Simulation summary

GGA-PBEsol predicts that alpha-NiS in P63/mmc has a near-Fermi-level density of states (DOS, window half-width ≈ 0.2 eV) of 0.599 states/eV per atom.
r²SCAN predicts that Ba4 C2 Cu1 Li1 O10 in #121 (remark: without LO-TO splitting) has a maximum zone-center phonon frequency (no LO-TO splitting) of 1457 cm^-1.
HSE predicts that C40 NbSi2 (remark: without LO-TO splitting) has a maximum zone-center phonon frequency (no LO-TO splitting) of 409 cm^-1.
PET-OMAD-S (machine-learned potential) gives Fe1 Ga1 Rh1 Zr1 in #216 (under an applied pressure of 9 GPa) (remark: without LO-TO splitting) a maximum zone-center phonon frequency (no LO-TO splitting) of 243 cm^-1.
r2SCAN+D3(BJ) gives ordered In0.5Ga0.5S0.75Se0.25 in #160 (biaxial ε_∥ = +1%, (0001) plane) an energy difference ΔE with respect to the unstrained lattice of 1.691 meV per atom and a mean in-plane normal stress in the tension-positive convention of 1.077 GPa.
PET-OMAD-S (machine-learned potential) gives ordered InAs0.5Sb0.5 in #25 a Debye characteristic temperature from elastic data of 201.3 K.
HSEsol gives SrRhZn in P-6m2 a near-Fermi-level density of states (DOS, window half-width ≈ 0.2 eV) of 0.289 states/eV per atom and a Fermi velocity averaged over the Fermi surface of 8.752 10⁵ m/s.
PET-OMat-S (machine-learned potential) gives K2TeS2 in Cmc21 a bulk elastic modulus of 15 GPa.
PET-MAD-S 1.6 (machine-learned potential) gives In7P3As3Sb in R3m an elastic constant C44 of 22.37 GPa, a VRH Poisson's ratio of 0.306, a Vickers hardness predicted by an empirical model of 3.830 GPa, a polycrystalline P-wave velocity of 4.159 km/s, a transverse wave speed c_T in a polycrystalline solid of 2.198 km/s and a Debye characteristic temperature from elastic data of 240.7 K.
GGA-PBEsol gives CdVPd2 in P4/mmm (on the lattice of MgVPd2) a computed band gap E_g of 0.00 eV.
MACE-MPA-0 (machine-learned potential) predicts that Cu3 Nb1 Ti2 in #187 has a formation energy from the elements of 0.17 eV per atom.
MEAM (force field) gives Co1 Mn1 Ni3 in #8 an ω_max(Γ) of the simulation cell of 302.3 cm^-1.